Simulation summary

* In2SeS [P-6m2]: DFT (LDA) (remark: doubtful: it includes the strain energy of another functional's geometry) formation enthalpy -0.5 eV/atom
* Al5C3P [P63mc]: PET-MAD-S 1.6 (machine-learned potential) formation enthalpy -0.2 eV/atom
* ordered MoSSe0.5Te0.5 [No. 156]: vdW-DF formation enthalpy -0.6 eV/atom
* CuIn [Pm-3m]: PBE+D3(BJ) (remark: doubtful: it includes the strain energy of another functional's geometry) formation enthalpy 0.2 eV/atom
* Sn5C3Ge2 [P3m1]: DFT (PBEsol) formation enthalpy 0.6 eV/atom
* Sc3GaAlN5 [R3m]: DFT (PBE) formation enthalpy -1.3 eV/atom
* TiSnS2Se2 [P3m1]: DFT (r2SCAN) (remark: doubtful: it includes the strain energy of another functional's geometry) formation enthalpy -0.9 eV/atom
* Mg2ScNbO6 [P4/mmm]: SevenNet-0 (machine-learned potential) formation enthalpy -2.4 eV/atom
* Sb2Pb2O7 [Fd-3m]: SevenNet-0 (machine-learned potential) formation enthalpy -1.3 eV/atom
* Pb2ZrNbO6 [No. 225]: MACE-MPA-0 (machine-learned potential) formation enthalpy -2.3 eV/atom
* NbWC [No. 129]: MACE-MPA-0 (machine-learned potential) formation enthalpy -0.3 eV/atom
* ordered Hf0.25Zr0.75O2 [No. 123]: MACE-MPA-0 (machine-learned potential) formation enthalpy -3.5 eV/atom